DFT results

[DFT-LDA] Sc2CF2, sheet: CBM depth below vacuum = 4.4 eV
[HSE06 hybrid DFT] CsZnInP2 (C2/m): calculated E_gap = 1.6 eV
[PET-OMAD-S (machine-learned potential)] In4Ir4CaSr (Cmmm): bulk elastic modulus = 107 GPa
[PET-MAD-S 1.6 (machine-learned potential)] ZrCu2Tl2S4 (C2/m): frequency of the lowest Γ-point optical mode (negative values denote imaginary frequencies) = 27.23 1/cm
[HISS] MoTi4 (P2_1/m): average DOS within approximately ±0.2 eV of the Fermi level = 0.599 states/eV per atom
[TASK] Al2BiSbO8 (Cmmm), (100) surface, 9.6 Å film: electron work function = 7.0 eV
[HISS] LiSb3O8 (P21/c): calculated largest energy gap near the Fermi level = 4.073 eV, calculated E_LUMO − E_HOMO = 4.073 eV
[TASK] europium hydride bromide (EuHBr) (P4/nmm), (1 0 0)-oriented surface, 10.1 Å thick film: largest on-site spin moment = 6.639 μ_B
[r2SCAN+D4] lanthanum disilicate (La2Si2O7) (C2/m), (1 1 0)-oriented surface, 17.0 Å thick film: ionization potential (IP) = 5.6 eV
[HSE06 hybrid DFT] In2Pd7Ba3, (100) film, thickness ≈ 14 Å, indices referred to the ordered cell, Ga substituted for the outermost In (remark: doubtful: a label or description may not fit the structure that was computed): electron work function = 3.3 eV
[LDA+SOC] Hf3S3Se2Te (R3), sheet, 1-layer: ionization potential (IP) = 5.4 eV
[DFT (PBEsol)] ZnO2 (Pa-3), (001) surface, 9.8 Å film: surface formation energy = 0.7 J m⁻²
[DFT (PBEsol)] BaNiSi (Cmce) (remark: without LO-TO splitting): maximum zone-center phonon frequency (no LO-TO splitting) = 456 1/cm
[DFT (PBEsol)] half-Heusler GaLiSi(1 1 0), 16.4 Å thick film (remark: doubtful): electron work function = 4.1 eV
[optB88-vdW] Pd2CaP2 (P2/m): average DOS within approximately ±0.4 eV of the Fermi level = 0.371 states/eV per atom
[r2SCAN+rVV10] HgBaNaSb (F-43m): calculated largest energy gap near the Fermi level = 1.108 eV, calculated E_LUMO − E_HOMO = 1.108 eV
[SOGGA11] GaIn6PAs6 (P1), neutral vacancy on the In sublattice (site 4 of 6), relative to the pure elements, supercell of 42 atoms (remark: doubtful: it includes the strain energy of another functional's geometry): energy of formation = 3.5 eV
[HSE06 hybrid DFT] Zn2HgSSe2(0 1 0) (Imm2), 4.0 Å thick film: calculated E_gap = 2.5 eV
[r2SCAN meta-GGA] Ti2Hf2N3(0 0 1) (C2/m), 10.1 Å thick film: electron work function = 3.5 eV
[DFT (PBEsol)] Ga2TiZr2 (C2/m), substitutional Ta impurity at the Ti site, 1 out of 7: average DOS within approximately ±0.4 eV of the Fermi level = 0.946 states/eV per atom
[DFT (PBEsol)] RaS2 (C2/c): separation of the closest pair of atoms = 2.121 Å
[optB88-vdW] BaZrIr (P4/nmm) (remark: doubtful: it includes the strain energy of another functional's geometry): formation enthalpy = -0.6 eV atom⁻¹
[r2SCAN+rVV10] AlFe2Mn (Fm-3m), substitutional Au impurity at the Al site, 1 out of 8 (remark: not the ground state): average DOS within approximately ±0.4 eV of the Fermi level = 0.916 states/eV per atom, DOS spin polarization near E_F = -46.42 %, net spin magnetic moment per cell = 63.33 μ_B, largest on-site spin moment = 2.922 μ_B
[r2SCAN meta-GGA] Ir9Ta2Zr (P4/mmm), neutral interstitial H atom, simulation box of 24 atoms: average DOS within approximately ±0.4 eV of the Fermi level = 0.371 states/eV per atom